biaxially strained Cl-covered Si(001)-(2×1), ε = +3.0%, reaction H(g) + Cl* → HCl(g) (abstraction by a radical) at a surface Si atom, 2.51 nm² cell by r2SCAN+rVV10 → zero-point correction to E_a from the adsorbed state -0.01 eV, ZPE correction to the transition state energy, referenced to the separated reactants 0.02 eV, zero-point correction to E_ads before reaction 0.03 eV, difference in zero-point energy between the separated products and the separated reactants (products minus reactants) 0.14 eV
Ge(100)-(2×1):H, one H per surface dimer atom, reaction Ge-H* + SiMe3(NMe2) → Ge-SiMe3* + HNMe2 (ligand exchange on a hydrogen-ended surface), 1.28 nm² cell by r2SCAN+rVV10 → zero-point correction to E_a from the adsorbed state 0.12 eV, ZPE correction to the transition state energy, referenced to the separated reactants 0.13 eV, zero-point correction to E_ads before reaction 0.01 eV, difference in zero-point energy between the separated products and the separated reactants (products minus reactants) 0.13 eV
clean Si(001)-2×1 with +3.0% in-plane biaxial strain, reaction Al (second layer) + Si (top layer) → Al (top layer) + Si (second layer) (direct exchange between the top two layers; the two bonded atoms swap places directly, with no adatom or vacancy to help), 2.51 nm² cell by r2SCAN+rVV10 (remark: a bare dimer is flat rather than buckled in some state; its electronic state is in doubt; on this stretched face a flat dimer may be lower) → zero-point correction to the activation barrier (from an intermediate) -0.04 eV
hydroxylated m-ZrO2(-111) (4.5 bridging OH nm⁻²), reaction O-H* + MoO2Cl2 → O-MoO2Cl* + HCl (first ligand exchange), 1.33 nm² cell by r2SCAN+rVV10 → zero-point correction to E_a from the adsorbed state -0.07 eV, ZPE correction to the transition state energy, referenced to the separated reactants -0.04 eV, zero-point correction to E_ads before reaction 0.03 eV, difference in zero-point energy between the separated products and the separated reactants (products minus reactants) -0.11 eV
hydroxyl-terminated β-Ga2O3(010), 5.8 terminal OH and 5.8 bridging OH per nm², reaction O-H* + SnBr4 → O-SnBr3* + HBr (first ligand exchange), 1.37 nm² cell by r2SCAN+rVV10 → zero-point correction to E_a from the adsorbed state -0.12 eV, ZPE correction to the transition state energy, referenced to the separated reactants -0.09 eV, zero-point correction to E_ads before reaction 0.03 eV, difference in zero-point energy between the separated products and the separated reactants (products minus reactants) -0.13 eV
α-cristobalite SiO2(101) with 4.9 single silanols per nm², reaction O-H* + SiMe3(NC4H8) → O-SiMe3* + pyrrolidine (first ligand exchange), 1.63 nm² cell by r2SCAN+rVV10 → zero-point correction to E_a from the adsorbed state 0.04 eV, ZPE correction to the transition state energy, referenced to the separated reactants 0.04 eV, zero-point correction to E_ads before reaction 0.00 eV, difference in zero-point energy between the separated products and the separated reactants (products minus reactants) 0.05 eV
otherwise uncovered Si(001)-2×1 surface, one Ge atom buried just below the reacting site, reaction BH2* → BH* + H* (decomposition of an adsorbed fragment; the group's H moves to a surface Si atom that is three or more bonds from its site, and its B atom bonds to a surface Si atom that is two bonds from its site) at the two atoms of one dimer (Si-BH2 and Si-H), 2.36 nm² cell by r2SCAN+rVV10 (remark: a structure isn't fully relaxed; the surface rearranged as it relaxed) → change in activation barrier due to zero-point energy -0.12 eV
H:GaP(001)-2×2, reaction GaCH3(g) + H* → GaH(CH3)* (insertion in a surface bond) at a surface P atom, one H on each dimer, 1.18 nm² cell by r2SCAN+rVV10 → zero-point correction to E_a from the adsorbed state -0.09 eV, ZPE correction to the transition state energy, referenced to the separated reactants -0.03 eV, zero-point correction to E_ads before reaction 0.06 eV, zero-point vibrational energy (ZPVE) correction to the reaction energy of the product relative to the separated reactants 0.05 eV